DFT results

## Sc2InGa2N5 [Imm2]
SevenNet-0 (machine-learned potential) results
max. Γ phonon freq. (computed cell): 559.8 1/cm

## Sr2ZrSnO6 [Fm-3m]
PBEsol results
max. Γ phonon freq. (computed cell): 828.4 1/cm

## ordered BaTe0.5Se0.5 [P4/mmm]
PBEsol results
max. Γ phonon freq. (computed cell): 123.5 1/cm
mixing energy relative to BaTe and BaSe in the Fm-3m structure: 34.63 meV/atom

## Ca3MgOF6 [Pmn21]
SevenNet-0 (machine-learned potential) results
max. Γ phonon freq. (computed cell): 502.3 1/cm
mixing energy relative to Mg4OF6 and Ca4OF6 in the P42/nmc structure: 17.64 meV/atom

## BaPbTi2O6 [I4mm]
PBEsol results
max. Γ phonon freq. (computed cell): 783.7 1/cm

## ordered Hf0.5Ti0.5O2 [P4/nbm]
PBE results
max. Γ phonon freq. (computed cell): 732.1 1/cm

## AlInSc3N5 [Imm2]
PET-OMat-S+D3(BJ) (machine-learned potential) results
max. Γ phonon freq. (computed cell): 681.5 1/cm
mixing energy relative to Al2Sc3N5 and In2Sc3N5 in the Immm structure: 37.16 meV/atom

## Ta3MoS8, 2D slab
MACE-MPA-0 (machine-learned potential) results
max. Γ phonon freq. (computed cell): 363.9 1/cm

## Mg3Sn2SiN6 [P31m]
PBE results
max. Γ phonon freq. (computed cell): 935.2 1/cm
mixing energy relative to MgSnN2 and MgSiN2 in the P3m1 structure: -33.25 meV/atom

## Al5GaN4AsP [P3]
r²SCAN results
max. Γ phonon freq. (computed cell): 741.2 1/cm
mixing energy relative to Al5GaN4As2 and Al5GaN4P2 in the P31m structure: -0.299 meV/atom

## Al3GaAs4 [P-43m]
PET-OMAD-S+D3(BJ) (machine-learned potential) results
max. Γ phonon freq. (computed cell): 374.9 1/cm

## MgGeAs2 [I-42d]
PBE results
max. Γ phonon freq. (computed cell): 280.8 1/cm

## SrPbHfTiO6 [I-4]
PBEsol results
max. Γ phonon freq. (computed cell): 805.8 1/cm

## YGaO3 [R-3c]
PBE results
max. Γ phonon freq. (computed cell): 671.3 1/cm

## ordered Na0.25Li0.75H [Pm-3m]
r²SCAN results
max. Γ phonon freq. (computed cell): 1162 1/cm
mixing energy relative to NaH and LiH in the Fm-3m structure: 55.10 meV/atom

## RbK2AgCr2O8 [P-3m1]
PBE results
max. Γ phonon freq. (computed cell): 947.1 1/cm
mixing energy relative to K3AgCr2O8 and Rb3AgCr2O8 in the P-3m1 structure: -5.209 meV/atom